Computed values

[r2SCAN+rVV10] layered hexagonal (held flat) Al0.75Sc0.25N with B on 8.33% of the cation sites, clamped to the wurtzite phase's (0001) plane at -3% biaxial strain, one quasi-random Al32Sc12B4N48 cell (remark: not checked against measurements): relative energy (wurtzite film = 0) = 345.4 meV per formula unit
[HSE06 on r2SCAN+rVV10 geometries] layered hexagonal (held flat) GaN with B on 4.17% of the cation sites, clamped to the wurtzite phase's (0001) plane at +1% biaxial strain, one quasi-random Ga46B2N48 cell (remark: not checked against measurements): relative energy (wurtzite film = 0) = 494.1 meV per formula unit
[DFT (LDA)] Lu-substituted GaN in the layered hexagonal phase, kept flat, with Lu at 8.33% cation-site occupancy, εxx = εyy = -3% referred to the wurtzite phase's (0001) plane, one SQS realization, Ga44Lu4N48 (remark: not checked against measurements): relative energy (wurtzite film = 0) = 635.1 meV per formula unit
[DFT-PBEsol] layered hexagonal (held flat) GaN with Sc on 16.7% of the cation sites, clamped to the wurtzite phase's (0001) plane at -2% biaxial strain, one quasi-random Ga40Sc8N48 cell (remark: not checked against measurements): relative energy (wurtzite film = 0) = 537.2 meV per formula unit
[DFT-PBEsol] In-substituted AlN in the layered hexagonal phase, kept flat, with In at 16.7% cation-site occupancy, εxx = εyy = -3% referred to the wurtzite phase's (0001) plane, one SQS realization, Al40In8N48 (remark: not checked against measurements): relative energy (wurtzite film = 0) = 689.8 meV per formula unit
[DFT (LDA)] layered hexagonal (held flat) GaN with La on 8.33% of the cation sites, clamped to the wurtzite phase's (0001) plane at -2% biaxial strain, one quasi-random Ga44La4N48 cell (remark: not checked against measurements): relative energy (wurtzite film = 0) = 552.4 meV per formula unit
[DFT-PBEsol] layered-hexagonal AlN with zero layer buckling imposed, -1% biaxial strain relative to the wurtzite phase's (0001) plane (remark: not checked against measurements): relative energy (wurtzite film = 0) = 478.8 meV per formula unit
[r2SCAN+rVV10] Gd-substituted GaN in the layered hexagonal phase, kept flat, with Gd at 16.7% cation-site occupancy, εxx = εyy = -3% referred to the wurtzite phase's (0001) plane, one SQS realization, Ga40Gd8N48 (remark: not checked against measurements): relative energy (wurtzite film = 0) = 540.7 meV per formula unit
[DFT (LDA)] Ga-substituted Al0.67Sc0.33N in the layered hexagonal phase, kept flat, with Ga at 8.33% cation-site occupancy, εxx = εyy = -2% referred to the wurtzite phase's (0001) plane, one SQS realization, Al28Sc16Ga4N48 (remark: not checked against measurements): relative energy (wurtzite film = 0) = 347.0 meV per formula unit
[HSE06 on r2SCAN+rVV10 geometries] (Mg, Ti) co-doped layered hexagonal AlN with 8.33% Mg and 8.33% Ti on the cation sites, layers held flat, εxx = εyy = 0% referred to the wurtzite phase's (0001) plane, one SQS realization, Al40Mg4Ti4N48 (remark: not checked against measurements): relative energy (wurtzite film = 0) = 316.1 meV per formula unit
[HSE06 on r2SCAN+rVV10 geometries] layered hexagonal (held flat) Al0.67Sc0.33N with B on 16.7% of the cation sites, clamped to the wurtzite phase's (0001) plane at +3% biaxial strain, one quasi-random Al24Sc16B8N48 cell (remark: not checked against measurements): relative energy (wurtzite film = 0) = 170.8 meV per formula unit
[DFT-PBEsol] Y-substituted Al0.75Sc0.25N in the layered hexagonal phase, kept flat, with Y at 8.33% cation-site occupancy, εxx = εyy = +2% referred to the wurtzite phase's (0001) plane, one SQS realization, Al32Sc12Y4N48 (remark: not checked against measurements): relative energy (wurtzite film = 0) = 120.4 meV per formula unit
[HSE06 on r2SCAN+rVV10 geometries] layered hexagonal (held flat) GaN with Sc on 8.33% of the cation sites, clamped to the wurtzite phase's (0001) plane at +1% biaxial strain, one quasi-random Ga44Sc4N48 cell (remark: not checked against measurements): relative energy (wurtzite film = 0) = 466.8 meV per formula unit
[r2SCAN+rVV10] layered hexagonal (held flat) Al0.67Sc0.33N with La on 16.7% of the cation sites, clamped to the wurtzite phase's (0001) plane at +2% biaxial strain, one quasi-random Al24Sc16La8N48 cell (remark: not checked against measurements): relative energy (wurtzite film = 0) = 176.7 meV per formula unit
[HSE06 on r2SCAN+rVV10 geometries] Sc-substituted GaN in the layered hexagonal phase, kept flat, with Sc at 33.3% cation-site occupancy, εxx = εyy = +1% referred to the wurtzite phase's (0001) plane, one SQS realization, Ga32Sc16N48 (remark: not checked against measurements): relative energy (wurtzite film = 0) = 276.3 meV per formula unit
[DFT-PBEsol] B-substituted Al0.67Sc0.33N in the layered hexagonal phase, kept flat, with B at 8.33% cation-site occupancy, εxx = εyy = +3% referred to the wurtzite phase's (0001) plane, one SQS realization, Al28Sc16B4N48 (remark: not checked against measurements): relative energy (wurtzite film = 0) = 92.7 meV per formula unit
[HSE06 on r2SCAN+rVV10 geometries] Y-substituted AlN in the layered hexagonal phase, kept flat, with Y at 16.7% cation-site occupancy, εxx = εyy = +2% referred to the wurtzite phase's (0001) plane, one SQS realization, Al40Y8N48 (remark: not checked against measurements): relative energy (wurtzite film = 0) = 270.9 meV per formula unit
[HSE06 on r2SCAN+rVV10 geometries] Sc-substituted AlN in the layered hexagonal phase, kept flat, with Sc at 50% cation-site occupancy, εxx = εyy = 0% referred to the wurtzite phase's (0001) plane, one SQS realization, Al24Sc24N48 (remark: not checked against measurements): relative energy (wurtzite film = 0) = 77.1 meV per formula unit
[r2SCAN+rVV10] In-substituted AlN in the layered hexagonal phase, kept flat, with In at 8.33% cation-site occupancy, εxx = εyy = +2% referred to the wurtzite phase's (0001) plane, one SQS realization, Al44In4N48 (remark: not checked against measurements): relative energy (wurtzite film = 0) = 326.2 meV per formula unit
[HSE06 on r2SCAN+rVV10 geometries] layered hexagonal (held flat) ZnO with Mg on 33.3% of the cation sites, clamped to the wurtzite phase's (0001) plane at 0% biaxial strain, one quasi-random Zn32Mg16O48 cell (remark: not checked against measurements): relative energy (wurtzite film = 0) = 237.1 meV per formula unit
[DFT-r2SCAN] Y-substituted Al0.75Sc0.25N in the layered hexagonal phase, kept flat, with Y at 16.7% cation-site occupancy, εxx = εyy = +2% referred to the wurtzite phase's (0001) plane, one SQS realization, Al28Sc12Y8N48 (remark: not checked against measurements): relative energy (wurtzite film = 0) = 149.5 meV per formula unit
[HSE06 on r2SCAN+rVV10 geometries] Y-substituted Al0.67Sc0.33N in the layered hexagonal phase, kept flat, with Y at 8.33% cation-site occupancy, εxx = εyy = +1% referred to the wurtzite phase's (0001) plane, one SQS realization, Al28Sc16Y4N48 (remark: not checked against measurements): relative energy (wurtzite film = 0) = 164.1 meV per formula unit
[DFT-PBEsol] B-substituted AlN in the layered hexagonal phase, kept flat, with B at 4.17% cation-site occupancy, εxx = εyy = -2% referred to the wurtzite phase's (0001) plane, one SQS realization, Al46B2N48 (remark: not checked against measurements): relative energy (wurtzite film = 0) = 542.1 meV per formula unit
[DFT (LDA)] (Ca, Si) co-doped layered hexagonal AlN with 8.33% Ca and 8.33% Si on the cation sites, layers held flat, εxx = εyy = 0% referred to the wurtzite phase's (0001) plane, one SQS realization, Al40Ca4Si4N48 (remark: not checked against measurements): relative energy (wurtzite film = 0) = 426.3 meV per formula unit